First-principles data

At the r²SCAN + SOC level, SrYAl$_{3}$O$_{7}$ (space group Cmm2) shows a hole-band spin splitting of 2 meV and a spin-orbit-induced spin splitting in the conduction band of 0.00 meV. According to r²SCAN + SOC, NaBeInBr$_{4}$ (space group P2$_{1}$/m) has a hole-band spin splitting of 0.00 meV, a valence-band spin-splitting coefficient α of 0.00 eV Å, a spin-orbit-induced spin splitting in the conduction band of 0.00 meV and a conduction-band spin-splitting constant α of 0.00 eV Å. At the r²SCAN + SOC level, Ra$_{5}$SrO$_{6}$ (space group C2/m) shows a hole-band spin splitting of 0.00 meV, a valence-band spin-splitting coefficient α of 0.00 eV Å, a spin-orbit-induced spin splitting in the conduction band of 0.00 meV and a conduction-band spin-splitting constant α of 0.00 eV Å. According to r²SCAN + SOC, LaAlGe2O7 (space group P21/c) has a hole-band spin splitting of 0.00 meV, a valence-band spin-splitting coefficient α of 0.00 eV Å, a spin-orbit-induced spin splitting in the conduction band of 0.00 meV and a conduction-band spin-splitting constant α of 0.00 eV Å. At the r²SCAN + SOC level, TlInO$_{3}$ (space group R$\bar{3}$) shows a hole-band spin splitting of 0.00 meV, a valence-band spin-splitting coefficient α of 0.00 eV Å, a spin-orbit-induced spin splitting in the conduction band of 0.00 meV and a conduction-band spin-splitting constant α of 0.00 eV Å. At the r²SCAN + SOC level, strontium metaniobate (SrNb$_{2}$O$_{6}$) (space group P6$_{3}$/mcm) shows a hole-band spin splitting of 0.00 meV, a valence-band spin-splitting coefficient α of 0.00 eV Å, a spin-orbit-induced spin splitting in the conduction band of 0.00 meV and a conduction-band spin-splitting constant α of 0.00 eV Å. At the r²SCAN + SOC level, PbMgGe$_{2}$Cl$_{8}$ (space group P$\bar{1}$) shows a hole-band spin splitting of 0.00 meV, a valence-band spin-splitting coefficient α of 0.00 eV Å, a spin-orbit-induced spin splitting in the conduction band of 0.00 meV and a conduction-band spin-splitting constant α of 0.00 eV Å. According to r²SCAN + SOC, Hg2Mo2O7 (space group P-1) has a hole-band spin splitting of 0.00 meV, a valence-band spin-splitting coefficient α of 0.00 eV Å, a spin-orbit-induced spin splitting in the conduction band of 0.00 meV and a conduction-band spin-splitting constant α of 0.00 eV Å. At the r²SCAN + SOC level, CaBi$_{2}$ZrO$_{6}$ (space group R3) shows a hole-band spin splitting of 30 meV, a spin-orbit-induced spin splitting in the conduction band of 420 meV and a conduction-band spin-splitting constant α of 1.3 eV Å. According to r²SCAN + SOC, strontium metagermanate (SrGeO$_{3}$) (space group P2$_{1}$/c) has a hole-band spin splitting of 0.00 meV, a valence-band spin-splitting coefficient α of 0.00 eV Å, a spin-orbit-induced spin splitting in the conduction band of 0.00 meV and a conduction-band spin-splitting constant α of 0.00 eV Å. According to r²SCAN + SOC, MgH4S2Cl2 (space group C2/m) has a hole-band spin splitting of 0.00 meV, a valence-band spin-splitting coefficient α of 0.00 eV Å, a spin-orbit-induced spin splitting in the conduction band of 0.00 meV and a conduction-band spin-splitting constant α of 0.00 eV Å. At the r²SCAN + SOC level, Rb2CuAsCl6 (space group Fm-3m) shows a hole-band spin splitting of 0.00 meV, a valence-band spin-splitting coefficient α of 0.00 eV Å, a spin-orbit-induced spin splitting in the conduction band of 0.00 meV and a conduction-band spin-splitting constant α of 0.00 eV Å. At the r²SCAN + SOC level, monoclinic lutetium oxide fluoride shows a hole-band spin splitting of 0.00 meV, a valence-band spin-splitting coefficient α of 0.00 eV Å, a spin-orbit-induced spin splitting in the conduction band of 0.00 meV and a conduction-band spin-splitting constant α of 0.00 eV Å. At the r²SCAN + SOC level, C$_{11}$H$_{16}$BrN (space group P2$_{1}$) shows a hole-band spin splitting of 15 meV, a valence-band spin-splitting coefficient α of 0.10 eV Å and a spin-orbit-induced spin splitting in the conduction band of 0.00 meV. At the r²SCAN + SOC level, Sr$_{2}$CuInO$_{3}$S (space group P4/nmm) shows a hole-band spin splitting of 0.00 meV, a valence-band spin-splitting coefficient α of 0.00 eV Å, a spin-orbit-induced spin splitting in the conduction band of 0.00 meV and a conduction-band spin-splitting constant α of 0.00 eV Å. At the r²SCAN + SOC level, CdAlCl$_{4}$ (space group P$\bar{1}$) shows a hole-band spin splitting of 0.00 meV, a valence-band spin-splitting coefficient α of 0.00 eV Å, a spin-orbit-induced spin splitting in the conduction band of 0.00 meV and a conduction-band spin-splitting constant α of 0.00 eV Å.